| Compound | Space group | Case | Method | Result |
|---|---|---|---|---|
| barium silver phosphide (BaAgP) | P6₃/mmc | - | r²SCAN+rVV10 | E_form -0.9 eV per atom |
| ZnS₂C₂N₂ | Fdd2 | - | r2SCAN | ion-clamped dielectric constant (r²SCAN) 2.38 |
| rubidium sodium thorium phosphide (Rb₃Na₂ThP₃) | C2/m | temperature: 300 | Boltzmann equation in PET-MAD, on a structure that the potential relaxed and DFT didn't | direction-averaged lattice thermal conductivity at 300 K from the phonon BTE with a machine-learning interatomic potential 0.63 W/m-K; κ_ph at 300 K along the most thermally conductive direction, from the BTE using a machine learning potential (MLP) 0.72 W/m-K; lattice thermal conductivity along the least conductive direction at 300 K (BTE, machine-learned potential) 0.56 W/m-K; κ_L anisotropy (max/min) at 300 K from the phonon BTE with an ML potential 1.29; average lattice thermal conductivity without isotope scattering at 300 K from the Boltzmann transport equation with a machine-learned interatomic potential 0.63 W/m-K; mode-averaged relative phonon linewidth ⟨Γ/ω⟩ (MLFF + BTE, 300 K) 4.0 % |
| calcium tin sulfide (CaSnS₂) | P4/mmm | - | vdW-DF3-opt2 | net spin moment 0.0 Bohr magnetons per atom |